We ran PBEsol on HSE06 geometries on an O vacancy with added 2 H (charge +2; 2.4 Å into the β-Ga2O3 from the interface; nearest its centre are Ga at 1.4 Å, H at 1.5 Å and O at 1.7 Å) in a stack of Al₂O₃ (amorphous) on Ga₂O₃(2̄01) (β phase) (remark: atoms' shifts narrowly missed their lab check; one small model of the interface; the glass has partly ordered) and found that its initial-state Ga 2p XPS shift produced by the defect at a single atomic site 1.4 Å from its center is 1.12 eV, its initial-state O 1s XPS shift produced by the defect at a single atomic site 1.7 Å from its center is 0.93 eV, its initial-state O 1s XPS shift produced by the defect at a single atomic site 1.8 Å from its center is 0.87 eV, its initial-state Ga 2p XPS shift produced by the defect at a single atomic site 2.5 Å from its center is 0.65 eV, its initial-state Ga 2p XPS shift produced by the defect at a single atomic site 2.6 Å from its center is 0.62 eV and its defect-induced initial-state Ga 2p binding-energy shift averaged over 2 atoms 2.7 Å from the defect center is 1.17 eV. When the reaction SiH4(g) → SiH3* + H* (dissociative adsorption; SiH3 goes to the N atom and H to the Ga atom) at two top atoms that face each other across a trough (bare Ga and bare N) on clean GaN(10-10) (1.32 nm² cell) is calculated with HSE06-D3(BJ)//r2SCAN+rVV10 (remark: not checked against measurements), the reactant adsorption energy (negative if bound) is -0.57 eV and the E_rxn (product vs. separated reactants) is -2.00 eV. We ran RPBE ΔSCF on r2SCAN+rVV10 geometries on a C atom (in C6H5CoO; bonded to O and Co, and to Pt of the surface) of the adsorbed product of the step CoCp(CO)2 → Co(C5H5)(CO)* + CO* on adsorbate-free Pt(111) (at a coverage of 0.94/nm²) (remark: not checked against measurements; not fully relaxed in its magnetic state; the product may have lower forms) and found that its C 1s binding energy shift vs. C bound to O and Co in gaseous CpCo(CO)2 (adsorbate-free surface's work function added) is -1.39 eV. When a C atom (bonded to H and 2 C; C-C 1.39 to 1.40 Å) of adsorbed HfCp(NMe2)3 (with a ligand detached from its metal) on bare AlN(101̄0) surface (at a coverage of 0.59/nm²) is calculated with r2SCAN on r2SCAN+rVV10 geometries (remark: partly dissociated, with a bond stretched by over 18%; at best metastable, as a reacted form is lower), the C Bader charge (ground state) is 0.04 e, the Bader charge on C in the core-hole state, including the charge of the hole is -1.22 e and the ΔN_Bader of the adsorbate (core-hole state minus ground state, overestimates charge transfer) is 0.19.